Crystal, Space group, Case, Method, Remark, Result
"attack of aqueous F⁻, accompanied by NH4⁺, that breaks the Si–Si bond of the Si cluster model SiH2F-SiH3", -, "with 3 extra water molecules treated explicitly, 1 mol L⁻¹ preassembled etchant, via an associative pathway", DLPNO-CCSD(T)/CBS//B3LYP-D4 plus ωB97M-V/SMD solvation, this method missed its lab check; the change with temperature is unreliable, log10 of the Eyring rate constant per bond (s⁻¹) at 80 °C and 1 M preassociated etchant 1.1
monoclinic ZrO2, -, "zirconium-site silver, charge +2, spin 1/2, about C1 symmetry, nucleus: O with 1 Ag at 2.10 Å and 3 Zr at 2.24 to 2.57 Å, 2.57 Å from the atom with the most spin", PBEsol on HSE06 geometries, "a lower, rearranged state exists", ¹⁷O hyperfine coupling (A_xx + A_yy + A_zz)/3 -8.30 MHz; ¹⁷O dipolar hyperfine coupling T (A∥ = a_iso + 2T) -11.8 MHz; quadrupolar coupling constant χ of oxygen-17 -7.08 MHz; spin density integrated over the atom's Voronoi cell 0.081 electrons
reaction Mo(PhEt)2* → Mo(PhEt)* + PhEt* on Mo(321) precovered with 9.0 NH per nm², -, "1.67 nm² cell, PhEt: ethylbenzene", optB88-vdW//rev-vdW-DF2, "the same calculation in rev-vdW-DF2 missed its lab check on clean surfaces' barriers; the saddle has no imaginary mode on a rigid slab; the layer rearranges into a higher form than its reference, and a lower one may exist; the search may have missed a lower arrangement of the layer; getting through the layer probably has a higher barrier; it binds differently on the clean surface", "change in transition-state energy from the clean surface, with both energies relative to the gas 4.72 eV"
amorphous In-Zn mixed oxide with a molar In-to-Zn ratio of 1:2, -, "Zn atom (bonded to 4 O; 3.89 Å from the defect) at interstitial H (charge -1; as H on metal; nearest metals Zn at 1.8 Å, In at 1.9 Å, In at 2.3 Å, Zn at 2.8 Å and Zn at 3.2 Å)", LAK on r2SCAN geometries, such values missed their lab check; a learned potential made the glass; usually not the lowest form at this charge; includes a lasting rearrangement of the glass, zinc-67 quadrupolar coupling C_Q 28.4 MHz
diamond cubic Si, "Fd-3m, cubic", "complex formed by zinc at a substitutional site and a chromium interstitial, total spin moment of 3 μB in the +1 charge state and 4 μB in the 0 charge state", r2SCAN meta-GGA, "such barriers missed their lab check, and real ones can be far lower", "nonradiative electron capture barrier in the Marcus approximation, charge state +1 before capture 0.64 eV; nonradiative hole capture barrier in the Marcus approximation, charge state 0 before capture 0.18 eV"
bcc Mo(110) / 4 atomic planes of CsCl-type NiAl(110) / bcc Mo(110) junction, -, "bottom-to-top order, 6:4:6 commensurate interface supercell (surface cells per layer), max. strain 3.1%, layer-to-layer twist of close-packed rows 16°, then 16°", r2SCAN + Landauer transport, this method missed its lab check on sharp joins of pure metals; an idealized interface, "resistance–area product (RA) 2.58 fΩ m²; average reflection probability R 74.4 %; area-normalised Landauer conductance, G/A 0.2885 ×10¹⁵ S/m²"
surface reaction CH2CHCC* + O* ⟶ CHCHCC* + OH* on the Rh(100) slab, -, -, r2SCAN+rVV10//rev-vdW-DF2, not checked against measurements, "surface reaction energy ΔE, each adsorbate in its own cell -0.11 eV"
amorphous SiO2 with 1.4 free OH per nm², -, "reaction Si(OiPr)* + iPrOH(g) → Si(OiPr)2* + H* (on O) at a top Si atom (originally bonded to 4 O), 1.45 nm² cell", HSE06-D3(BJ)//r2SCAN+rVV10, "not checked against measurements; a state may be metastable; another Si also takes a fifth neighbour, which the equation doesn't show; one patch of a glass that a learned potential made; the site is in a strained three-membered ring; the surface is metastable, as it has a lower form", reaction energy of the ligand's uptake -0.86 eV